Formula  Symmetry  Case  Theory  Remark  Formation energy per atom [eV/atom]  measured
CuPt-ordered GaInSb<sub>2</sub>  -  -  DFT-r2SCAN  -  -0.21  -
ZnTiO2Cl2  Pmm2  -  MACE-MPA-0+D3(BJ) (machine-learned potential)  -  -2.12  -
Pt2Si  P-62m  -  PET-OMAD-S (machine-learned potential)  -  -0.67  Pt2Si (I4/mmm): formation enthalpy -213 kJ/mol, or -0.737 eV/atom (298 K)
Bi<sub>3</sub>SbSe<sub>2</sub>Te<sub>4</sub>  Cm, #8  -  DFT (LDA)  doubtful: it includes the strain energy of another functional's geometry  -0.22  -
Ca<sub>2</sub>Rb<sub>2</sub>Cl<sub>5</sub>Br  Cmmm, #65  -  DFT (LDA)  -  -2.44  -
PtMn<sub>3</sub>Fe<sub>4</sub>  P4/mmm, #123  -  PET-OMat-S (machine-learned potential)  -  0.07  -
HgCdTe<sub>2</sub>  P3m1, #156  -  DFT-r2SCAN  -  -0.37  -
TiHfSi<sub>2</sub>  P2<sub>1</sub>/m, #11  -  DFT-PBE  doubtful: it includes the strain energy of another functional's geometry  -0.75  -
Mo<sub>4</sub>Ta  I4/m, #87  -  DFT (LDA)  -  -0.11  -
ScBi<sub>2</sub>SbSe<sub>2</sub>Te<sub>4</sub>  Pm, #6  sheet, 1-layer slab  PBE+D3(BJ)  -  -0.41  -
Ta<sub>5</sub>Hf<sub>3</sub>C<sub>5</sub>  Cm, #8  -  DFT-PBEsol  -  -0.72  -
W2MoReS8  Pmm2  -  rev-vdW-DF2  -  -0.85  -